Calculated properties

- cassiterite (tin dioxide), Y_Sn center, charge +1, spin 1, about C2v symmetry, nucleus: Sn with 6 O at 2.06 to 2.07 Å, 3.7 Å from the atom with the most spin, mean of 2 alike: HSE06 (remark: the isotropic part lacks core polarization) isotropic ¹¹⁹Sn hyperfine coupling constant A_iso 6.17 MHz, A_dip(¹¹⁹Sn) (A∥ = A_iso + 2A_dip) -0.24 MHz